Computed values

[GGA-PBEsol] BaSr2ZnSi2O8 (P-3m1, No. 164), (11-20) in-plane biaxial strain of -2.25%: energy relative to the unstrained cell = 9.939 meV/atom, mean in-plane stress, positive in tension = -5.685 GPa
[GGA-PBEsol] MgCu2GeTe4 (I-42m, No. 121), (001) in-plane biaxial strain of +4.5%: energy relative to the unstrained cell = 18.51 meV/atom, mean in-plane stress, positive in tension = 2.279 GPa
[GGA-PBEsol] lanthanum oxytelluride (I4/mmm, No. 139), uniaxial strain ∥ [110]: +1.5%: energy relative to the unstrained cell = 1.846 meV/atom, uniaxial stress, positive in tension = 1.903 GPa
[PET-MAD-S 1.6 (machine-learned potential)] BC8 silicon, uniaxial strain ∥ [111]: -1.2%: energy relative to the unstrained cell = 1.151 meV/atom, uniaxial stress, positive in tension = -1.751 GPa